First-principles data

Formula & Space group & Case & Method & Remark & Result \\
\hline
Li$_{11}$Mg & P-6m2, no. 187 & - & GGA-PBE & - & DOS near E$_F$ (about ±0.4 eV) 0.447 states/eV per atom \\
Mo$_3$N$_4$Ti & P6$_3$/mmc, no. 194 & neutral molybdenum-on-titanium antisite defect, 32-atom supercell & r2SCAN meta-GGA & - & DOS near E$_F$ (about ±0.4 eV) 0.444 states/eV per atom \\
ZrTe$_2$ (zirconium(IV) telluride) & C2/m, no. 12 & - & DFT-LDA & - & DOS near E$_F$ (about ±0.4 eV) 0.355 states/eV per atom \\
SnSiGe2 & Pmn21 & - & DFT-LDA & - & DOS near E$_F$ (about ±0.4 eV) 0.058 states/eV per atom \\
1T-NiTe2 & P-3m1 & - & GGA-PBEsol & - & DOS near E$_F$ (about ±0.4 eV) 0.520 states/eV per atom \\
WSiGe & Cmmm & Sn substituting for Ge, 12.5% Sn & DFT-LDA & - & DOS near E$_F$ (about ±0.4 eV) 0.204 states/eV per atom \\
LiHf2Rh4In & R-3m & neutral Hf-on-Li antisite, 32-atom cell & GGA-PBEsol & doubtful & DOS near E$_F$ (about ±0.4 eV) 0.429 states/eV per atom \\
FeSe (iron monoselenide) & - & arsenic substitutional on selenium in a sheet, doped with 5.56% arsenic & r2SCAN meta-GGA & doubtful & DOS near E$_F$ (about ±0.4 eV) 0.738 states/eV per atom \\
Al$_2$Ru & P4/mmm, no. 123 & tin substitutional on aluminum, on 1 of 16 sublattice sites & GGA-PBE & - & DOS near E$_F$ (about ±0.4 eV) 0.374 states/eV per atom \\
Ge3C & P3m1 & - & DFT-LDA & - & DOS near E$_F$ (about ±0.4 eV) 0.201 states/eV per atom \\
YNi5 & P6/mmm & - & GGA-PBEsol & - & DOS near E$_F$ (about ±0.4 eV) 1.211 states/eV per atom; spin polarisation near the Fermi level -21.54 %; largest on-site spin moment 0.300 μB \\
Ge$_4$HfSi$_2$Ta$_2$ & P2, no. 3 & - & GGA-PBEsol & - & DOS near E$_F$ (about ±0.4 eV) 0.256 states/eV per atom; energy of mixing ΔE$_{mix}$ (reference states: Ta$_3$Ge$_4$Si$_2$ and Hf$_3$Ge$_4$Si$_2$, both in space group C222) -12.46 meV/atom \\
breithauptite (nickel monoantimonide) & - & iron substitutional on nickel, doped with 12.5% iron & GGA-PBEsol & - & DOS near E$_F$ (about ±0.4 eV) 0.584 states/eV per atom \\
BNi$_4$Y & P6/mmm, no. 191 & - & GGA-PBEsol & - & DOS near E$_F$ (about ±0.4 eV) 0.561 states/eV per atom \\
ordered LiGaSi$_{0.5}$Ge$_{0.5}$ & P-4m2, no. 115 & neutral vacancy on the silicon sublattice, 24-atom supercell & r2SCAN meta-GGA & - & DOS near E$_F$ (about ±0.4 eV) 0.124 states/eV per atom \\
Si3C & R3m & As substituting for Si (next to 3 C), 1 in 21 & r2SCAN meta-GGA & - & DOS near E$_F$ (about ±0.4 eV) 0.134 states/eV per atom \\